DFT results

When a nanosheet of SnPtSe₃S is calculated with PBEsol (remark: doubtful: it includes the strain energy of another functional's geometry), the enthalpy of mixing from the two-dimensional end members SnPtS₄ and SnPtSe₄ of the same structure type is 10.43 meV atom⁻¹.

We ran PBEsol on InGaPSb(112̄0) surface [R3m, #160] (8.4 Å thick layer) and found that its electron affinity χ is 4.00 eV.

We ran PBE+D3(BJ) on HfSnS₂Se₂ [P2/m, #10] and found that its volume per atom is 23.6 Å^3/atom.

When γ-TiCu(110) surface [P4/nmm, #129] (6.6 Å thick layer) is calculated with MACE-MPA-0 (machine-learned potential), the E_surf is 1.68 J/m2.